Calculated properties

compound; system; method; remark; result
clean molybdenum (110) surface; "reaction [C6H17N2Si]* + Mo(NMe2)4 → NMe2* + [C6H17N2Si]Mo(NMe2)3* (Mo(NMe2)4 = tetrakis(dimethylamido)molybdenum) at a full inhibitor layer of bis(dimethylamino)dimethylsilane (bound by SiMe2(NMe2)2 → SiC6H17N2* + ½ H2; 2.0 per nm²), 1.54 nm² cell"; optB88-vdW//r2SCAN+rVV10; "not checked against measurements; a structure isn't fully relaxed; from a constrained structure, not a true saddle; its electronic state is in doubt"; energy barrier with respect to the adsorbed state 3.70 eV
hydroxylated α-cristobalite SiO₂(101) with 4.9 single silanols per nm²; "reaction O-Ta(NMe2)4* + H → O-Ta(NMe2)3* + HNMe2 (ligand's removal by a hydrogen atom; following O-H* + Ta(NMe2)5 → O-Ta(NMe2)4* + HNMe2; the grafted Ta is bonded to one O of the surface), 1.63 nm² cell"; r2SCAN+rVV10; "not checked against measurements; an electron probably moves on adsorption; the surface has already gained unpaired spins"; activation energy with respect to the adsorbed reactant 0.38 eV
Cl-covered Si(001)-2×1; reaction GeH2(g) + Cl* → GeH2Cl* (insertion in a surface bond) at a surface Si atom, 2.36 nm² cell; rev-vdW-DF2//r2SCAN+rVV10; not checked against measurements; "activation energy with respect to the adsorbed reactant 0.05 eV; apparent barrier referenced to separated reactants -0.36 eV; reverse activation energy 1.23 eV; overall activation energy, largest rise from any state to a later one 0.05 eV"
hydrogen-terminated Si(001)-2×1 surface; "reaction SnH4(g) + H* → SnH3* + H2(g) (exchange with a surface group; the two bonds swap partners) at a surface Ge atom next to Si, 2.36 nm² cell"; ωB97M-V//r2SCAN+rVV10 with a CCSD(T) cluster correction; not checked against measurements; "activation energy with respect to the adsorbed reactant 2.19 eV; apparent barrier referenced to separated reactants 1.88 eV; E_a,rev (from adsorbed products) 2.64 eV; overall energy barrier including desorption (largest rise from any state to a later one) 2.19 eV"
(0001) surface of β-Si₃N₄ terminated by NH₂ (6.0 nm⁻²) and NH (6.0 nm⁻²); "etch step (*N)2TiF2 + H2O(g) → (*N)TiF2(OH) + *NH (H2O breaking the Ti-N back bond; once the site has reacted with 1 HF; Ti in place of the reacting Si atom; the site also has a dative bond to *NH2), 1.50 nm² cell"; HSE06-D3(BJ)//r2SCAN+rVV10; r2SCAN+rVV10 missed its lab check on barriers; "reaction barrier measured from the adsorbed initial state 0.65 eV; ΔE‡ measured from the separated reactants 0.16 eV; reverse activation energy 0.27 eV"
4H-SiC(0001) with H on all other sites; "reaction SiH3* → SiH2* + H* (decomposition of an adsorbed fragment; the group's H moves to a surface Si atom that is two bonds from its site) at two neighbouring top atoms (Si-SiH3 and bare Si), 0.98 nm² cell"; RPBE//r2SCAN+rVV10; r2SCAN+rVV10 missed its lab check on barriers; "forward activation energy 0.43 eV; reverse activation energy 0.46 eV"
a-HfO₂ with a surface OH coverage of 6.7 per nm²; "reaction O-H* + Hf(OtBu)4 → O-Hf(OtBu)3* + tBuOH (Hf(OtBu)4 = tetrakis(tert-butoxo)hafnium) at a full inhibitor layer of aniline (bound by aniline + OH* → C6H6N* + H2O; 4.2 per nm²), less one molecule per cell,, 1.19 nm² cell"; optB88-vdW//r2SCAN+rVV10; "not checked against measurements; a surface atom is drawn up, over an unknown barrier; an unconfirmed saddle; crowded by its periodic images; one patch of a glass that a learned potential made"; energy barrier with respect to the adsorbed state 1.42 eV
H/Ge(110) surface, H-covered everywhere but the reaction site; reaction SiH3Cl(g) → SiH2Cl* + H* (dissociative adsorption) at two bonded surface atoms (bare Ge and bare Ge), 1.36 nm² cell; HSE06-D3(BJ)//r2SCAN+rVV10; r2SCAN+rVV10 missed its lab check on barriers; "activation energy with respect to the adsorbed reactant 0.64 eV; apparent barrier referenced to separated reactants 0.14 eV; reverse activation energy 1.98 eV; overall activation energy, largest rise from any state to a later one 0.64 eV"